Calculated properties

Ba₂Bi₂O₂Se₃ (C2/m)
functional: r2SCAN with spin–orbit coupling
remark: The undoped crystal's own electrons and holes change the coefficient by 10 μV/K or more up to 10¹⁸ per cm³ at 900 K, and the second set's often at heavier doping and lower temperature too. Those values hang on the gap, and on giving electrons and holes the same relaxation time. r2SCAN usually makes a gap too narrow. HSE06 gives these bands a gap of 1.42 eV
S (undoped, 600 K): 33 μV/K
S (undoped, 900 K): 18 μV/K